Calculations on the reaction HBr* + O* → OH* + Br* on Si-terminated Mo5Si3(110) with r²SCAN+rVV10//rev-vdW-DF2 (remark: not checked against measurements) yield an energy of reaction with all species adsorbed separately of -1.42 eV.
With HSE06-D3(BJ)//r²SCAN+rVV10, we obtain for the reaction [C11H19O2]* + Mo(CO)6 → [C11H19O2]Mo(CO)5* + CO at a full inhibitor layer of 2,2,6,6-tetramethyl-3,5-heptanedione (enol) (bound by Hthd + OH* → C11H19O2* + H2O; 1.4 per nm²), less one molecule per cell, on a-SiO2 with an OH site density of 4.1 sites/nm² (1.45 nm² cell) (remark: not checked against measurements; one patch of a glass that a learned potential made; other bonds change too; the slab has a lower form) an adsorbed-product state energy with respect to the isolated reactants of 0.99 eV and a ΔE, separated reactants → separated products of 1.27 eV.
With optB88-vdW//r²SCAN+rVV10, we obtain for the reaction C3H9OSi* + H2 → C3H10OSi + H* at a full inhibitor layer of chlorotrimethylsilane (bound by SiMe3Cl + H* → SiC3H9* + HCl; 2.7 per nm²) on a-Al2O3 with an OH site density of 7.2 sites/nm² (1.11 nm² cell) (remark: r2SCAN+rVV10 missed its lab check on layers' densities and losses; one patch of a glass that a learned potential made; other bonds change too; the slab has a lower form) an adsorbed-product state energy with respect to the isolated reactants of 1.09 eV, a ΔE, separated reactants → separated products of 2.43 eV and a gaseous product desorption energy of 1.35 eV.
Calculations on the reaction Ru(tmm)(CO)3 → C7H5O3Ru* + H* (by C-H scission; Ru(tmm)(CO)3 = tricarbonyl(trimethylenemethane)ruthenium) at a full inhibitor layer of acetic acid (bound by AcOH → C2H3O2* + ½ H2; 6.8 per nm²), less one molecule per cell, on clean Co(0001) surface (1.47 nm² cell) with optB88-vdW//r²SCAN+rVV10 (remark: not checked against measurements; the inhibitors move aside, over an unknown barrier) yield an adsorbed-product state energy with respect to the isolated reactants of 0.60 eV.